Calculated properties

Within one-shot HSE06 on r²SCAN+rVV10 orbitals and geometries, a freestanding 8-cation-layer (-201) slab cleaved from bulk C2/m β-Ga2O3 (indexed on a 12.2 × 3.0 × 5.8 Å cell, bare) (remark: not checked against measurements) is found to have a surface energy (mean of both faces) of 0.9 J m⁻² and an energy relative to the bulk β (C2/m) phase of 166.0 meV per cation.
the aqueous species MoO2Cl2(OH)²⁻ (trigonal bipyramidal, doublet) was studied in ωB97M-V/SMD//B3LYP-D4 with no outer waters, where its Mo–Cl Wiberg bond index (min) equals 0.44, its maximum Mo–Cl Wiberg bond index equals 0.47, its Wiberg index of the molybdenum–oxo bond equals 1.52 and its Mo–hydroxido Wiberg BO equals 0.61.
An O atom (bonded to 2 Ga; to 3 Ga without the defect; 2.45 Å from the defect) at interstitial H (charge -1; as H on metal; nearest metals Ga at 1.6 Å, Ga at 2.0 Å, Ga at 2.4 Å, In at 3.1 Å and Ga at 3.2 Å) in amorphous InGaO_x (In/Ga = 1/5) was studied in HSE06 on r²SCAN geometries (remark: such values missed their lab check; a learned potential made the glass; usually not the lowest form at this charge), where its oxygen-17 quadrupolar coupling C_Q equals -6.55 MHz.
perovskite SrTiO3 with 1 Ca for Ti and 1 O vacancy in 4 formula units (lowest arrangement found, stress-free, space group Cm, pseudocubic axes a ≤ b ≤ c) was studied in r²SCAN+rVV10 (remark: this method missed its lab check; the perovskite cell is partly reconstructed; the cell is polar, so this may be a frozen ferroelectric's response; omits the quantum motion that keeps real SrTiO3 non-polar), where its soft-mode frequency along the a axis equals 151 cm-1, its frequency of the soft mode polarized along b equals 128 cm-1, its soft-mode frequency (E ∥ c) equals 193 cm-1, its fractional soft-mode contribution to ε_ion along a equals 0.29, its ratio of the soft-mode dielectric strength to the ionic permittivity along b equals 0.22 and its proportion of the ionic dielectric response along c arising from the soft phonon equals 0.12.
Within r²SCAN with semicore states, a Zn atom (bonded to 4 O at 1.87 to 2.08 Å) in amorphous In-Zn oxide (In:Zn = 5:1) (defect-free, quenched sample 2) (remark: such values missed their lab check; a learned potential made the glass; the sign means little, as η is near 1) is found to have a ⁶⁷Zn quadrupolar coupling constant C_Q of -24.8 MHz.
Within transition-state theory on ωB97M-V//r²SCAN+rVV10, the reaction Si3H8(g) + H* → Si2H5* + SiH4(g) (exchange with a surface group; the molecule's Si atom gives one of its own H atoms to the leaving group, and takes the surface's) at a surface Si atom that is rebonded to a step on H/Si(001)-(2×1) with rebonded SB-type steps (4.73 nm² cell) (remark: not checked against measurements) is found to have a log10 k_ads→TS (k in s⁻¹) at 800 °C of 4.3 and a log10 k_ads→TS (k in s⁻¹) at 1000 °C of 5.6.
Within ωB97M-V/SMD//B3LYP-D4 with 12 explicit outer waters, the stepwise complex formation equilibrium [NiCl2(H2O)4] + Cl⁻ ⇌ [NiCl3(H2O)3]⁻ + H2O in aqueous medium (remark: this method missed its lab check; the method's mean absolute error on like measurements is 1.8 log units) is found to have a base-10 logarithm of the binding constant K at 25 °C of -2.9 and a ΔrG° at 25 °C of 16.7 kJ mol⁻¹.
a single Mo adatom on Ru(0001) with Mn in a quarter of its top layer was studied in transition-state theory on PBEsol (remark: not checked against measurements; the added element's arrangement is assumed), where its single-path hopping rate in the most favourable direction at 25 °C equals 0.11 s⁻¹, its single-path hopping rate in the most favourable direction at 100 °C equals 56 s⁻¹, its single-path hopping rate in the most favourable direction at 250 °C equals 71000 s⁻¹ and its single-path hopping rate in the most favourable direction at 400 °C equals 3.7e+06 s⁻¹.
Within r²SCAN+rVV10, an isolated slab of 4 cation layers cleaved from bulk rutile GeO2 (P42/mnm) along the (110) plane (at -2% biaxial strain, bare) (remark: not checked against measurements) is found to have a ⟨q_Bader⟩ of cations in cation layer 1 (surface layer = 1, average of both faces) of 2.54 e and a ⟨q_Bader⟩ of cations in cation layer 2 (surface layer = 1, average of both faces) of 2.61 e.
The removal of one surface atom as SiF4(g) on Si0.5Ge0.5(100)-(2×1) with one H on each dimer atom, after exchanging 6.5 H per nm² for F (1.23 nm² cell) was studied in RPBE//r²SCAN+rVV10 (remark: not checked against measurements; a rebuilt layer, which a real surface needn't reach; an upper bound; one random arrangement of the alloy), where its E_removal (easiest site found, any ligands from the surface) equals 0.78 eV.
An O atom (bonded to 1 In and 3 Zn; 2.99 Å from the defect) at an O vacancy (charge 0; the missing O was bonded to 1 In and 3 Zn; nearest metals In at 1.9 Å, Zn at 2.0 Å, Zn at 2.5 Å, Zn at 2.6 Å and Zn at 3.3 Å) in amorphous In-Zn oxide (In:Zn = 1:2) was studied in HSE06 on r²SCAN geometries (remark: such values missed their lab check; a learned potential made the glass; the structure isn't a minimum in HSE06; includes a lasting rearrangement of the glass), where its oxygen-17 quadrupolar coupling C_Q equals -1.00 MHz.
a free-standing (101) film of 3 cation layers cut from monoclinic (P21/c) ZrO2 (bare) was studied in r²SCAN+rVV10 (remark: not checked against measurements; it may have no barrier to the lower form; only metastable), where its out-of-plane distance between metal-ion layers 1 and 2, numbered from each free surface and averaged over the two equals 1.573 Å.
An O atom (bonded to 1 In and 2 Ga at 1.85 to 2.10 Å) (the higher in coupling of 2 such) in amorphous In-Ga-Zn oxide (In:Ga:Zn = 1:2:1) (defect-free, quenched sample 2) was studied in DFT-r2SCAN (remark: such values missed their lab check; a learned potential made the glass), where its oxygen-17 quadrupolar coupling C_Q equals 5.20 MHz and its electric field gradient asymmetry parameter equals 0.16.
Within B2GP-PLYP-D3(BJ)//ωB97X-D3(BJ), gaseous ZnEt(NEt2) (name: (diethylamido)(ethyl)zinc) (remark: not checked against measurements; the ion is at best metastable) is found to have an adiabatic electron affinity of -0.43 eV and a vertical detachment energy of the anion of 0.60 eV.
Within PBE0-D3(BJ), the gas-phase reaction SiF3(NHEt) → SiHF3 + HN=CHMe (remark: not checked against measurements) is found to have a molar enthalpy of reaction, Δ_rH_m, at 298 K of 173.7 kJ mol⁻¹ and a reaction entropy at 298 K and 1 bar of 153 J/(mol K).
Within DFT-r2SCAN, an O atom (bonded to 2 Ga and 1 Zn; 3.07 Å from the defect) (the lower in coupling of 2 such) at an O vacancy holding one H (charge +1; as H on metal; the missing O was bonded to 1 In and 2 Ga; nearest metals Ga at 1.8 Å, In at 2.2 Å, Ga at 2.9 Å, Ga at 3.4 Å and Ga at 3.6 Å) in a-In–Ga–Zn–O with cation ratio In:Ga:Zn = 2:3:1 (remark: such values missed their lab check; a learned potential made the glass; includes a lasting rearrangement of the glass; the sign means little, as η is near 1) is found to have an oxygen-17 quadrupolar coupling C_Q of 4.91 MHz and an electric field gradient asymmetry parameter of 0.91.